Computed values

| crystal | symmetry | system | method | remark | result |
|---|---|---|---|---|---|
| Sc3Fe2Co6Ni | R-3m | - | DFT (PBEsol) | - | atomic volume 13 Å³/atom |
| Mn7NiN2 | P4/mmm | - | DFT (r2SCAN) | - | DOS near E_F (about ±0.2 eV) 0.597 states/eV per atom; spin polarization near E_F 14.74 %; largest local magnetic moment (spin contribution) 3.071 μ_B |
| LiLuO2 | I41/amd | - | DFT (PBEsol) | - | electron effective mass m* 0.42 m_0 |
| HfZrTi2Pd2 | I4/mmm | ordered I4/mmm structure with 80% unlike-atom pairs | DFT (r2SCAN) | - | atomic volume 18 Å³/atom |
| KLiNb2S6 | R3 | +3% (10-10) biaxial strain, out-of-plane dimension fixed | DFT (PBEsol) | - | harmonic mean of the directional hole effective masses 0.706 m_0; elastic strain energy 6.818 meV/atom; ⟨σ_∥⟩ (tension positive) 1.448 GPa |
| Ni3Cu2Al | C2/m | - | EAM (force field) | doubtful: the cell is unstable against strain in DFT | bulk modulus K 102 GPa |
| TaPd6Zn | P4/mmm | P = 6 GPa | MS-B86bl | doubtful | DOS near E_F (about ±0.2 eV) 0.425 states/eV per atom |
| Ga7AlTe2Se6 | P3m1 | +2% strain along [1-100], no Poisson relaxation | rev-vdW-DF2 | - | electron effective mass m* 0.08 m_0 |